DFT results

PET-OMAD-S (machine-learned potential) run on hexagonal Au2SnBi in P-6m2, (11-20) slab, slab thickness = 8.9 Å finished: surface energy γ = 0.64 J/m^2
r²SCAN+D3(BJ) run on rhombohedral lithium niobate in R3c, Sb substituting for Li (Sb_{Li}), 1 out of 8 (remark: doubtful: the moment doesn't fit the electron count, so bands are partly filled on this k-mesh) finished: cell spin magnetic moment = 0.741 Bohr magnetons, largest on-site spin moment = 0.099 Bohr magnetons
r²SCAN+D3(BJ) run on orthorhombic Ag2SnTiS4 in Pmn21, (0 1 0) slab, slab thickness = 13.1 Å finished: electron affinity = 4.40 eV
r2SCAN meta-GGA run on La7RuPt4 in Cm finished: unit cell dimension a = 13.88 Å, cell length b = 4.140 Å, unit-cell parameter c = 12.63 Å
r2SCAN meta-GGA run on monoclinic InSnI3 in C2/m finished: volume = 41.9 Å^3/atom
HSE06 hybrid DFT run on HfAuN, (010) surface slab, film thickness ~10 Å, plane indexed on the ordered lattice finished: work function Φ = 3.90 eV
HISS run on cubic NbFe2In in Fm-3m, (1 1 0) slab, slab thickness = 8.6 Å finished: magnetic moment per atom = 1.18 μ_B/atom
r2SCAN meta-GGA run on hexagonal Cu3Sn in P63/mmc, In substituting for Cu (In_{Cu}), 1 out of 18 finished: unit cell dimension a = 5.621 Å, unit-cell parameter c = 4.283 Å, mean distance between the dopant and its 12 nearest neighbours = 2.826 Å, relative change in volume per atom = 4.122 %
DFT (PBEsol) run on orthorhombic In4GeS3 in Pmmn finished: density of electronic states g(E) within roughly 0.4 eV on either side of the Fermi level = 0.228 states/eV per atom
DFT (PBEsol) run on monoclinic ZnHgIn8Sb8Se2 in Cm finished: formation energy from the elements = -0.11 eV atom⁻¹
HSE12 run on tetragonal Zr5Ti4Ir4 in I4/m, (1 1 0) slab, slab thickness = 22.4 Å finished: calculated bandgap = 0.00 eV
HSE06 hybrid DFT run on BaSrBiAt in R3m, Ca substituting for Sr, 1 in 7 finished: calculated width of the largest electronic gap close to EF = 1.406 eV, calculated energy gap between occupied and unoccupied states = 1.406 eV
HSE06+D3(BJ) run on HfTa2TiSe8 in Cm, sheet, 1 layer finished: density of electronic states g(E) within roughly 0.2 eV on either side of the Fermi level = 0.340 states/eV per atom
r2SCAN meta-GGA run on tetragonal zirconium trialuminide, (1 0 0) slab, slab thickness = 10.0 Å finished: mean NN distance = 2.821 Å, distance between the top and bottom atomic planes of the slab = 8.352 Å, shortest interatomic distance = 2.782 Å
WC run on tetragonal BaLa2S4 in I-42d, Rb substituting for Ba (Rb_{Ba}), 1 out of 4 (remark: doubtful) finished: cell spin magnetic moment = 0.385 Bohr magnetons, largest on-site spin moment = 0.036 Bohr magnetons
DFT-LDA run on Y2ScAlN4 in I-4, O substituting for N, 25% O (remark: doubtful) finished: cell spin magnetic moment = 0.000 Bohr magnetons, largest on-site spin moment = 0.000 Bohr magnetons